[PET-OMat-S (machine-learned potential)] PbSnS2 in C2/m, (100) surface, 14.4 Å film: specific surface energy = 0.4 J/m2
[DFT (PBEsol)] Mg3Zn2O5 in C2/m, (100) surface, 12.9 Å film: specific surface energy = 2.7 J/m2